Computed values

GGA-PBE gives ScInSi₂O₇ (space group C2) (+2% strain applied along the [010] axis) a longest Si–X distance (X = first-shell neighbor) of 1.657 Å and a mean ε_trans of -0.638 %.

r2SCAN meta-GGA gives kyanite (Al2SiO5) (space group P-1) (at 3 GPa) a longest Si–X distance (X = first-shell neighbor) of 1.644 Å and a volume strain εV of -1.498 %.

r2SCAN meta-GGA predicts that Si₃C₂Ge (space group Cm) (+1.5% (001) biaxial strain) has a longest Si–X distance (X = first-shell neighbor) of 2.009 Å and an εzz (z normal to the (001) plane) of -0.994 %.

GGA-PBE predicts that SnGeSi2O8 (space group Cmm2) (-2% uniaxial strain along [100]) has a longest Si–X distance (X = first-shell neighbor) of 1.909 Å and a mean ε_trans of 0.266 %.

r2SCAN meta-GGA predicts that Ge₃Si₅C₄ (space group Pm) (+1.6% (100) biaxial strain) has a longest Si–X distance (X = first-shell neighbor) of 2.483 Å and an εzz (z normal to the (100) plane) of -1.352 %.

GGA-PBEsol predicts that SnSiO₄ (space group Cmmm) (+1% (001) biaxial strain) has a longest Si–X distance (X = first-shell neighbor) of 1.863 Å and an εzz (z normal to the (001) plane) of -0.646 %.

GGA-PBE predicts that Sn₄Ge₃Si₃ (space group Imm2) (-1.5% strain applied along the [001] axis) has a longest Si–X distance (X = first-shell neighbor) of 2.619 Å and a mean ε_trans of 0.455 %.

GGA-PBEsol predicts that Ni₈Ge₃Si₅ (space group Pm) (-0.75% (001) biaxial strain) has a longest Si–X distance (X = first-shell neighbor) of 2.708 Å and an εzz (z normal to the (001) plane) of 0.752 %.